Computed values

Crystal & System & Theory & Remark & Result \\
\hline
WO$_{2}$I* → WOI* + O* on the Si-terminated tetragonal WSi$_{2}$(112) surface & - & rev-vdW-DF2 & the saddle has no imaginary mode on a rigid slab & transition-state W–O bond length for the bond being broken 2.58 Å; q$_{Bader}$(ads) at the TS -2.48 e; ZPE correction to E$_{a}$,fwd -0.03 eV \\
the Σ25 (430)[001] symmetric tilt grain boundary in CsCl-type NiAl & - & PBEsol & not checked against measurements; may depend on the cell's size & E$_{GB}$ 0.994 J/m² \\
the gas-phase reaction Ca(Me-amd)2 + H2O → Ca(OH)(Me-amd) + HMe-amd & Me-amd: N,N'-dimethylacetamidinato & transition-state theory on CCSD(T)//PBE0-D3(BJ) & not checked against measurements; the saddle lies below the separated products; the reactants first form a complex; the barrier from the reactants' complex may be much higher & log10 of the pseudo-first-order rate constant in s⁻¹ at 100 Pa of co-reactant and 200 °C 3.8; log10 of the pseudo-first-order rate constant in s⁻¹ at 100 Pa of co-reactant and 300 °C 4.8; log10 of the pseudo-first-order rate constant in s⁻¹ at 100 Pa of co-reactant and 400 °C 5.4 \\
aqueous cleavage of the Si-N bond of Si(NH2)2-NH in the ring Si(NH2)2NH(SiH2NH)2 (a cluster model of silicon nitride) by water & 3 further explicit waters, in pure water, associative path & ωB97M-V/SMD//B3LYP-D4 & this method missed its lab check; ωB97M-V's Si-N barriers are far below those from measured etch rates & ΔG‡ at 25 °C (maximum rise in G from the reactants or any prior minimum) 78.9 kJ mol⁻¹; base-10 logarithm of the per-bond Eyring rate (s⁻¹) in neat water at 25 °C -1.0 \\
the gas-phase dissociative ionization e⁻ + BH2(AsH3) → BH(AsH3) + H⁺ + 2 e⁻ & - & r2SCAN-D4//ωB97X-D3(BJ) & not checked against measurements; a ground state's spin is unsure; a species has a lower, rearranged form; the neutral has a lower form & thermodynamic threshold (T = 0 K) 17.71 eV \\
Ru(0001) (clean surface) & reaction HfCp2Cl2 → Hf(C5H5)2Cl* + Cl* (HfCp2Cl2 = dichlorobis(cyclopentadienyl)hafnium) at a full inhibitor layer of bis(dimethylamino)dimethylsilane (bound by SiMe2(NMe2)2 → SiC6H17N2* + ½ H2; 1.9 per nm²), 1.57 nm² cell, gas at 10 Pa & transition-state theory on rev-vdW-DF2//r2SCAN+rVV10 & not checked against measurements; an unconfirmed saddle; its electronic state is in doubt; the inhibitors move aside, over an unknown barrier; with estimated vibrations & log10 of the forward rate constant from the adsorbed state (s⁻¹) at 250 °C -0.2 \\
amorphous In-Ga-Zn-O (In:Ga:Zn = 4:1:1) & In atom (bonded to 5 O; 2.89 Å from the defect) at interstitial H (charge -1; as a hydroxyl; nearest metals In at 2.4 Å, In at 2.5 Å, In at 2.8 Å, In at 2.9 Å and In at 2.9 Å) & LAK on r2SCAN geometries & such values missed their lab check, which had only other elements; a learned potential made the glass; it may ionize in a larger cell; metals trap two of the electrons, and in HSE06 such forms are almost never as stable as charge +1; includes a lasting rearrangement of the glass; the sign means little, as η is near 1 & QCC C_Q for In-115 -302 MHz \\
aqueous Sc(OH)$_{2}$(H$_{2}$O)-OSc(OH)$_{2}$(H$_{2}$O) + OH⁻ reaction (Sc–O cleavage, Sc$_{2}$O$_{3}$ cluster model) & 3 further explicit waters, etchant at 1 mol/L, hydrolysis & PBE0-D3(BJ)/SMD//B3LYP-D4 & this method missed its lab check; includes the metal's uptake of water; the metal may hold too few waters; forms with a further bridge, which can be much lower, were left out & complexation free energy at 25 °C (reactant complex minus separated reactants) -69.2 kJ mol⁻¹; ΔG$_{TS}$ relative to the free reactants for Sc–O bond scission at 25 °C -22.1 kJ mol⁻¹; ΔG of the product complex vs. separated reactants (25 °C) -36.9 kJ mol⁻¹ \\